F4 Li1 V1 [I41md, no. 109], +3.6% (100) biaxial strain by SevenNet-l3i5 (machine-learned potential) -> V/N 12 Å³/atom